Calculated properties

Within r2SCAN+rVV10//rev-vdW-DF2, the reaction Mo(N(CH3)2)4* → Mo(N(CH3)2)3* + N(CH3)2* on Si-terminated tetragonal MoSi2(112) precovered with 6.1 Cl per nm² (1.65 nm² cell) (remark: the same calculation in rev-vdW-DF2 missed its lab check on clean surfaces' barriers; the surface itself rearranges; the layer rearranges into a higher form than its reference, and a lower one may exist; the search may have missed a lower arrangement of the layer; may include a further rebuilding of the surface; any barrier to entering the layer is left out) is found to have an energy of the activated complex relative to the reactant in the gas phase of -0.25 eV.
Within transition-state theory on HSE06-D3(BJ)//r2SCAN+rVV10, the reaction [C2H6N]* + MoCl5 → Cl* + [C2H6N]MoCl4 at a full inhibitor layer of (dimethylamino)trimethylsilane (bound by SiMe3(NMe2) → SiC3H9* + C2H6N*; 0.7 per nm²) on amorphous SiO₂ dried to 1.4 free OH per nm², with strained Si atoms exposed (at a gas pressure of 10 Pa, in a 1.45 nm² simulation cell) (remark: not checked against measurements; one patch of a glass that a learned potential made; the slab has a lower form; with estimated vibrations) is found to have an Arrhenius activation energy Ea with the adsorbed state as initial state, T = 400 °C of 1.58 eV, a log10[k(400 °C)/s⁻¹] for the adsorbed precursor state reacting of -0.2, a log10 of the reverse rate constant in s⁻¹ at 400 °C of 0.9 and a log10 of the reaction probability per impingement at T = 400 °C of -10.4.
Within one-shot HSE06 on r2SCAN+rVV10 orbitals and geometries, an unsupported 8-cation-layer (110) slab cleaved from ferroelectric o-HfO₂ (Pca21) (polar c axis, coverage of 3 HCl per 36 Å² on each face) (remark: not checked against measurements) is found to have a γ_surf (mean of both faces, relative to the crystal and free HCl at 0 K) of -0.18 J m-2, a relative energy ΔE taking the bulk m-phase (P21/c) and isolated HCl at 0 K as zero of 19.2 meV per cation, a polymorph energy of the bulk from which the slab was cut, measured from the monoclinic (P21/c) bulk of 71.9 meV per cation and a binding energy per adsorbed HCl relative to the pristine film (negative for favorable binding) of -1.410 eV.
Within rev-vdW-DF2, AlH₃I on the mixed aluminum/scandium-terminated Al₃Sc (111) surface (remark: a pose with a barely broken bond is lower; some starts fell apart, so it may be short-lived) is found to have a net QTAIM charge on the adsorbate of -1.98 e, a Δφ on adsorption at 1.16 nm² per adsorbate of 0.29 eV and a top harmonic vibrational frequency of the adsorbed species of 1137 cm⁻¹.
Within r2SCAN+rVV10, Ti-substituted Pca2₁ HfO₂, 6.25% of cation sites (Hf₃₀Ti₂O₆₄ SQS (one configuration), (111) film strained biaxially by +1%, collective polarization reversal, anions crossing the cation planes, Pbcm-mediated) is found to have a saddle-point volume per cation site of 32.62 Å^3 and a calculated bandgap (at the transition state) of 3.46 eV.
gaseous HfH(NMe2) (name: (dimethylamido)hydridohafnium) was studied in binary-encounter-Bethe (BEB) theory on Hartree-Fock orbitals with an ωB97M-V threshold (remark: not checked against measurements; Hartree-Fock's electronic state may differ from DFT's; the spin-orbit correction may lower a closed shell slightly too much), where its electron-impact ionization rate constant (Maxwellian EEDF, Te = 2 eV) equals 2e-15 m³/s, its electron-impact ionization rate constant (Maxwellian EEDF, Te = 3 eV) equals 8.6e-15 m³/s, its electron-impact ionization rate constant (Maxwellian EEDF, Te = 5 eV) equals 3.4e-14 m³/s and its electron-impact ionization rate constant (Maxwellian EEDF, Te = 10 eV) equals 1.3e-13 m³/s.
Within DFT (r2SCAN), interstitial Hf in diamond cubic Si (spin magnetic moments of 2 and 3 μB in charge states +2 and +1, respectively) (remark: the spin is unsure; this method missed its lab check) is found to have a (2+/+) level relative to the valence band maximum of 0.09 eV and a (2+/+) level's depth below the conduction band minimum of 0.69 eV. Measurements on Si (Fd-3m) find a defect level above the valence band of 0.32 eV (single crystal, for Hf, double donor, interstitial, DLTS) and a defect level above the valence band of 0.32 eV (for Hf, double donor, interstitial, activation energy).
Within DD-PBE0, H interstitial in amorphous Ga-Zn-O (Ga:Zn = 5:1) (174-atom supercell, sample 4) (remark: a learned potential made the glass; not checked against measurements) is found to have a charge transition level ε(+1/-1) below the CBM using the lowest-energy site of each charge state (-1 state restricted to the hydride) of 0.16 eV and a (+1/-1) charge transition level below the conduction band minimum, between the most stable site of each charge state of 0.16 eV.
the gas-phase reaction RuHBr2 → RuBr + HBr was studied in PBE0-D3(BJ) (remark: not checked against measurements; spin-orbit coupling is treated only roughly), where its enthalpy of reaction at 298 K equals 214.2 kJ/mol and its molar reaction entropy Δ_rS_m at 298 K and 1 bar equals 122 J/(mol K).
Ni on Si's site in Si2N2O in Cmc21 (in its lowest form at each charge) was studied in DD-r2SCAN (remark: the supercell may bias an open shell's anisotropy; not checked against measurements), where its minimum eigenvalue of the elastic dipole tensor P(q = -1), electron chemical potential at the VBM (positive for a defect that expands the host) equals 5.7 eV, its elastic dipole tensor, middle principal component, q = -1, EF at VBM, positive if the defect expands the lattice equals 8.7 eV and its largest principal value of the elastic dipole tensor in charge state -1 with the Fermi level at the VBM (positive for lattice expansion) equals 12.2 eV.
the polar dissociation of an isolated NClBr₂ molecule to NClBr⁺ and Br⁻ by electron impact was studied in ωB97M-V//ωB97X-D3(BJ) (remark: not checked against measurements), where its thermodynamic energy threshold E_thr at 0 K equals 7.59 eV.
Within DFT-PBEsol, polar orthorhombic (Pca21) ZrO2 with Gd on 6.25% of the cation sites, Ti on 3.12% of the cation sites and compensating vacancies on 1.56% of the O sites (stress-free, one quasi-random Zr29Gd2TiO63 cell, single domain, axis 1 the long one and 3 along the polarization as counted from fluorite) (remark: not checked against measurements) is found to have a second-order elastic constant C11 of 335 GPa, a second-order elastic constant C22 of 361 GPa, a second-order elastic constant C33 of 361 GPa, a second-order elastic constant C23 of 126 GPa, a second-order elastic constant C13 of 111 GPa and a second-order elastic constant C12 of 138 GPa.
Within scalar-relativistic r2SCAN, the iridium–bismuth neutral-atom pair in isolation (energetically most favorable electronic state identified) is found to have an E(HOMO) at a distance of 1.6 Å of -5.00 eV, an E(HOMO) at a distance of 1.8 Å of -5.05 eV, an E(HOMO) at a distance of 2 Å of -4.63 eV, an E(HOMO) at a distance of 2.2 Å of -4.45 eV and an E(HOMO) at a distance of 2.4 Å of -4.64 eV.
the O-site Cl dopant in low-density a-InGaZnO₄ (5.24 g/cc) (site: O, original bonds: O–Ga 1.84 Å, O–Ga 1.84 Å, O–Zn 2.04 Å) was studied in HISS (remark: a learned potential made the glass; not checked against measurements; one site in one model), where its reaction energy Er for occupying the vacant O site from ½Cl₂ (charge state going from 0 to +1, electron chemical potential at the CBM, negative if downhill) equals -1.43 eV and its reaction energy Er for occupying the vacant O site from ½Cl₂ (charge state going from +2 to +1, electron chemical potential at the CBM, negative if downhill) equals -2.91 eV.
Within DFT (r2SCAN), the Σ13 (510)[001] symmetric tilt grain boundary in rock-salt TiN (remark: not checked against measurements) is found to have an ideal work of separation of 1.44 J m-2.
An O atom (bonded to 4 Zn at 1.92 to 2.15 Å) in amorphous In-Zn mixed oxide with a molar In-to-Zn ratio of 1:3 (defect-free quenched configuration #3) was studied in r2SCAN with semicore states (remark: such values missed their lab check; a learned potential made the glass), where its C_Q(¹⁷O) equals 3.24 MHz.